At the r2SCAN meta-GGA level, V_O–N complex near the a-HfO2/a-InGaZn4O7 interface (2.7 angstroms inside the InGaZn4O7 (amorphous) from interface 1) (remark: one site in one model; the glass itself may hold the carrier; the defect moves or rebonds away from this site; includes a wider rearrangement of the stack; an unsure charge correction; its depth differs with its charge; the same calculation in HSE06 missed its lab check) shows a (+4/0) charge transition level above the a-InGaZn4O7 VBM of 1.17 eV and a (+4/-1) charge transition level above the a-InGaZn4O7 VBM of 1.17 eV.
According to HSE06 hybrid DFT, C_i point defect near the interface of a-Al2O3 on a-InGaZn4O7 (1.3 Å into the amorphous Al2O3 from interface 2, bonded to 2 O + 1 Zn at charge +2, bonded to 1 Al + 1 In + 2 O at charge 0) (remark: one site in one model; one charge is only metastable; includes a wider rearrangement of the stack; not converged with the cell's size; this method missed its lab check) has a (+1/0) charge transition level above the a-InGaZn4O7 VBM of 2.50 eV, an energy from the +1/0 transition level up to the amorphous InGaZn4O7 CBM of -0.03 eV, a (+1/0) charge transition level above the a-Al2O3 VBM of 2.53 eV and an energy from the +1/0 transition level up to the amorphous Al2O3 CBM of 2.91 eV.